formula; space group; system; method; remark; result
amorphous Ga-Zn mixed oxide with a molar Ga-to-Zn ratio of 2:1; -; O atom (bonded to 3 Ga at 1.83 to 2.00 Å), no defects, quench #1; r2SCAN with semicore states; "such values missed their lab check; a learned potential made the glass"; C_Q(¹⁷O) 5.58 MHz
a free-standing (111) film of 3 cation layers cut from polar orthorhombic (Pca21) ZrO2; -; polar axis c, in-plane lattice relaxed, with areas as cut, bare, faces named by its polarization as cut; one-shot HSE06 on r2SCAN+rVV10 orbitals and geometries; "not checked against measurements; the film left that phase as it relaxed, and what it became depends on the search"; "slab energy in excess of the bulk crystal divided by the total area of both surfaces 0.944 J m-2; energy with respect to the bulk monoclinic (P21/c) phase 511.7 meV per cation"
cobalt disilicide; Fm-3m; H atoms randomly occupying interstitial sites, N_defects/N_sites = 5.8/100, static ions, directional average; r2SCAN + Kubo-Greenwood on PBEsol geometries; "not checked against measurements; the extrapolation to zero broadening is over 20% unsure"; "ρ_res 7.5 uOhm cm; specific residual resistivity of the defects ρ_0/c 1.3 μΩ cm per % of sites"
reaction AlCl2Br(g) → AlClBr(g) + Cl(g); -; -; ωB97M-V//ωB97X-D3(BJ); not checked against measurements; 0 K bond dissociation energy 4.97 eV
gas-phase reaction CH3C(O)OH + SiF(OSiH3)3 → HF + Si(OSiH3)3(OC(O)(CH3)); -; "second reactant: a molecular model of a fluoride; surface modeled: silica"; r2SCAN-D4//ωB97X-D3(BJ); not checked against measurements; Δ_rH(298 K) 40.7 kJ/mol
HF attack on SiH3–OSiH3 (molecular model of hydridosilsesquioxane) in water with cleavage of the Si–O bond; -; explicit solvation by 3 further H2O, 1 mol dm⁻³ etchant, by an associative mechanism; ωB97M-V/SMD//B3LYP-D4; this method missed its lab check; "gas-phase electronic contribution to the activation free energy at 25 °C 38.6 kJ/mol; continuum solvation contribution to ΔG‡ at 25 °C -44.6 kJ/mol; zero-point energy contribution to the Gibbs free energy of activation at 25 °C 10.2 kJ/mol; thermal enthalpy correction to ΔG‡ (excluding ZPE) at 25 °C -0.8 kJ/mol; entropic component of the activation free energy (−TΔS, 25 °C) 49.0 kJ/mol"
Sb in place of one Si atom 1.5 Å below the Si-terminated IrSi(011) surface; -; axes b < a < c; rev-vdW-DF2; "this method missed its lab check on pure metals; metastable, as the impurity lies lower away from the site; reference state: a whole plane shifted sideways, so it may depend on the slab's size"; impurity segregation energy, E(this site) − E(same site type 4.5 Å deep) 0.16 eV
HF adsorbed on OH-terminated amorphous HfO2 (6.7 OH nm⁻²); -; intact molecule, surface coverage 0.84 nm^-2; r2SCAN+rVV10; "partly dissociated, with a bond stretched by over 18%; one small patch, and a learned potential made the glass; at best metastable, as a reacted form is lower in r2SCAN+rVV10"; "deformation energy of the surface 0.43 eV; deformation energy of the adsorbate 0.56 eV; interaction energy of adsorbate and substrate frozen in their adsorbed geometries -1.96 eV; non-local van der Waals contribution to the adsorption energy -0.06 eV; change in vibrational zero-point energy (ZPE) due to adsorption 0.04 eV; maximum harmonic frequency of the adsorbate 1544 cm^-1"
pristine Cu(111); -; "reaction HfCp(NMe2)3 → C11H22HfN3* + H* (by C-H scission; HfCp(NMe2)3 = (cyclopentadienyl)tris(dimethylamido)hafnium) at a full inhibitor layer of CF3COOH (bound by CF3COOH → C2O2F3* + ½ H2; 6.1 per nm²), surface cell area 1.48 nm², p = 10 Pa"; transition-state theory on rev-vdW-DF2//r2SCAN+rVV10; "not checked against measurements; a higher saddle may lie on the way; a surface atom is drawn up, over an unknown barrier; an unconfirmed saddle; the inhibitors move aside, over an unknown barrier; with estimated vibrations"; "log10(k_rev/s⁻¹) at 250 °C 8.5; log10 of the reaction probability at 250 °C -22.5"
tetragonal (P42/nmc) ZrO2 with Mg on 3.12% of the cation sites and compensating vacancies on 1.56% of the O sites; -; clamped to the polar phase's (001) plane at -2% biaxial strain, in its own lowest orientation, one quasi-random Zr31MgO63 cell; DFT-PBEsol; the same calculation in r2SCAN+rVV10 missed its lab check; energy above the polar Pca2_1 film 4.7 meV per formula unit
trititanium aluminide; P63/mmc; randomly distributed Ti vacancies, Ti-site fraction 8%, overall site fraction 6.2/100; r2SCAN on PBEsol geometries; -; g(E_F), electronic density of states per atom at the Fermi level 0.85 states/(eV atom)
wurtzite AlN; P63mc; Se on N's site, charge +1, no free-carrier scattering, 1e20 defects/cm³; r2SCAN + T-matrix and Boltzmann transport; "this method missed its lab check on dopants that give free carriers; the defect's scattering is probably a little low"; "average defect scattering rate of 2 THz phonons from the force-constant difference alone 0.17 ns⁻¹; average defect scattering rate of 3 THz phonons from the force-constant difference alone 1.2 ns⁻¹; average defect scattering rate of 4 THz phonons from the force-constant difference alone 6.4 ns⁻¹; average defect scattering rate of 6 THz phonons from the force-constant difference alone 84 ns⁻¹; average defect scattering rate of 8 THz phonons from the force-constant difference alone 110 ns⁻¹; average defect scattering rate of 12 THz phonons from the force-constant difference alone 85 ns⁻¹"